DFT results

When a Zn atom (bonded to 4 O; 2.51 Å from the defect) at an O vacancy (charge +2; the missing O was bonded to 1 Ga and 3 Zn; nearest metals Ga at 2.1 Å, Zn at 2.3 Å, Zn at 2.4 Å, Zn at 2.5 Å and Zn at 3.2 Å) in a-Ga-Zn-O (cation ratio Ga:Zn = 1:2) is calculated with HSE06 on r2SCAN geometries (remark: such values missed their lab check; a learned potential made the glass), the ⁶⁷Zn quadrupolar coupling constant C_Q is 25.1 MHz.
We ran LAK on r2SCAN geometries on a Zn atom (neighbours O at 1.97, 2.01 and 2.07 Å; H at 1.62 Å; nearest metal Zn at 2.82 Å; 1.62 Å from the defect) at interstitial H (charge -1; as H on metal; nearest metals Zn at 1.6 Å, Zn at 1.7 Å, Zn at 2.5 Å, Zn at 3.0 Å and Ga at 3.0 Å) in a-Ga-Zn-O (cation ratio Ga:Zn = 1:5) (remark: such values missed their lab check; a learned potential made the glass; usually not the lowest form at this charge; includes a lasting rearrangement of the glass) and found that its ⁶⁷Zn quadrupolar coupling constant C_Q is -17.3 MHz and its η (EFG) is 0.73.
We ran r²SCAN on a Zn atom (bonded to 4 O; 3.22 Å from the defect) at an O vacancy (charge +2; the missing O was bonded to 2 In and 2 Zn; nearest metals Zn at 2.1 Å, Zn at 2.5 Å, In at 2.5 Å, Zn at 2.9 Å and In at 2.9 Å) in a-In-Zn-O (cation ratio In:Zn = 1:3) (remark: such values missed their lab check; a learned potential made the glass; includes a lasting rearrangement of the glass) and found that its ⁶⁷Zn quadrupolar coupling constant C_Q is -15.6 MHz and its η (EFG) is 0.75.
We ran LAK on r2SCAN geometries on a Zn atom (bonded to 6 O; to 5 O without the defect; 3.92 Å from the defect) at interstitial H (charge -1; as H on metal; nearest metals Zn at 1.7 Å, In at 2.0 Å, Zn at 2.7 Å, In at 2.8 Å and Zn at 2.9 Å) in amorphous In-Zn oxide (In:Zn = 1:2) (remark: such values missed their lab check; a learned potential made the glass; usually not the lowest form at this charge; includes a lasting rearrangement of the glass; the sign means little, as η is near 1) and found that its ⁶⁷Zn quadrupolar coupling constant C_Q is -11.0 MHz.